When Ni<sub>2</sub>AuGa (#123) is calculated with HSE06 hybrid DFT, the DOS near E<sub>F</sub> (about ±0.4 eV) is 0.300 states/eV per atom.

When a neutral Ga-on-La antisite in MgLaPd2Ga (I-4m2) (25-atom cell) is calculated with r2SCAN meta-GGA, the DOS near E<sub>F</sub> (about ±0.4 eV) is 0.475 states/eV per atom.

When a Pt atom occupying a Pd lattice site (Pt<sub>Pd</sub>) in RhPd<sub>3</sub>As<sub>8</sub> (#148) (on 1 of 6 sublattice sites) is calculated with MS0, the DOS near E<sub>F</sub> (about ±0.4 eV) is 0.294 states/eV per atom.

We ran v2-sregTM on O substituting for N (site 3 of 4) in Ti2W5C3N4 (P3m1) (25% O) and found that its DOS near E<sub>F</sub> (about ±0.4 eV) is 0.373 states/eV per atom.

When Ga2PSb (C2/m) is calculated with vdW-DF2, the DOS near E<sub>F</sub> (about ±0.4 eV) is 0.413 states/eV per atom.

When In substituting for Si in Y2Cu3Si (Pmm2) (1 in 4) is calculated with optB86b-vdW, the DOS near E<sub>F</sub> (about ±0.4 eV) is 0.604 states/eV per atom.

We ran mBEEF on La substituting for Ba in Ba2Cu6P3 (P-62m) (1 in 6) and found that its DOS near E<sub>F</sub> (about ±0.4 eV) is 0.218 states/eV per atom.

We ran HSE06 hybrid DFT on EuFe<sub>2</sub>Si<sub>2</sub> (#139) and found that its DOS near E<sub>F</sub> (about ±0.4 eV) is 0.509 states/eV per atom, its spin polarization P close to the Fermi level is 14.10 % and its maximum local spin moment is 6.862 Bohr magnetons.

When neutral H at an interstitial site (H<sub>i</sub>) in Sn<sub>4</sub>S<sub>5</sub> (#87) (simulation box of 36 atoms) is calculated with WC, the DOS near E<sub>F</sub> (about ±0.4 eV) is 0.375 states/eV per atom.

When CaLa<sub>2</sub>SbN (#123) is calculated with DFT-LDA, the DOS near E<sub>F</sub> (about ±0.4 eV) is 0.625 states/eV per atom.

When a neutral Pt-site vacancy (V<sub>Pt</sub>) in Ba<sub>6</sub>Pt<sub>2</sub>Au (#162) (simulation box of 27 atoms) is calculated with DFT (PBEsol), the DOS near E<sub>F</sub> (about ±0.4 eV) is 0.731 states/eV per atom.

We ran TM on Y<sub>2</sub>Fe<sub>3</sub>Si (#194) and found that its DOS near E<sub>F</sub> (about ±0.4 eV) is 0.837 states/eV per atom, its spin polarization P close to the Fermi level is -25.84 % and its maximum local spin moment is 1.659 Bohr magnetons.

We ran rVV10 on a neutral Sr-site vacancy (V<sub>Sr</sub>) in SrMg<sub>2</sub>Ag<sub>9</sub> (#166) (simulation box of 48 atoms) and found that its DOS near E<sub>F</sub> (about ±0.4 eV) is 0.317 states/eV per atom.

When a Pb atom occupying a Sn lattice site (Pb<sub>Sn</sub>) in SrLa<sub>2</sub>Sn<sub>2</sub> (#127) (on 1 of 12 sublattice sites) is calculated with HSEsol, the DOS near E<sub>F</sub> (about ±0.4 eV) is 0.532 states/eV per atom.

When Si substituting for P in InGaPSb (P3m1) (11.1% Si) is calculated with DFT (PBEsol), the DOS near E<sub>F</sub> (about ±0.4 eV) is 0.166 states/eV per atom.

When a P atom occupying a N lattice site (P<sub>N</sub>) (site 3 of 3) in Ti<sub>7</sub>C<sub>2</sub>N<sub>5</sub> (#166) (P doping level: 20%) is calculated with r2SCAN meta-GGA, the DOS near E<sub>F</sub> (about ±0.4 eV) is 0.402 states/eV per atom.

We ran r2SCAN meta-GGA on As substituting for N in Ti4N (Cmmm) (1 in 6) and found that its DOS near E<sub>F</sub> (about ±0.4 eV) is 0.800 states/eV per atom.

When Pt<sub>3</sub>SeTe<sub>5</sub> (#157) is calculated with revTPSS, the DOS near E<sub>F</sub> (about ±0.4 eV) is 0.371 states/eV per atom.

When Nb<sub>3</sub>Te (#223) is calculated with DFT-LDA, the DOS near E<sub>F</sub> (about ±0.4 eV) is 0.551 states/eV per atom.

When a neutral Zr vacancy in Zr2PtGe2 (P4/mbm) (30-atom cell) is calculated with revTPSS (remark: doubtful: the average over energy may be far from the value at the Fermi level itself, and can even change the other way), the DOS near E<sub>F</sub> (about ±0.4 eV) is 0.475 states/eV per atom.

We ran AM05 on a La atom occupying a Nb lattice site (La<sub>Nb</sub>) in D022 niobium trialuminide (on 1 of 9 sublattice sites) and found that its DOS near E<sub>F</sub> (about ±0.4 eV) is 0.239 states/eV per atom.

When a S atom occupying a Se lattice site (S<sub>Se</sub>) (site 2 of 4) in 6R-tantalum(IV) selenide (#160) (on 1 of 16 sublattice sites) is calculated with DFT-LDA, the DOS near E<sub>F</sub> (about ±0.4 eV) is 0.527 states/eV per atom.

We ran DFT (PBEsol) on a Pb atom occupying a Sn lattice site (Pb<sub>Sn</sub>) in In<sub>3</sub>SnBi (#2) (on 1 of 6 sublattice sites) and found that its DOS near E<sub>F</sub> (about ±0.4 eV) is 0.465 states/eV per atom.

We ran DFT (PBEsol) on NiAs-type nickel polonide and found that its DOS near E<sub>F</sub> (about ±0.4 eV) is 0.630 states/eV per atom.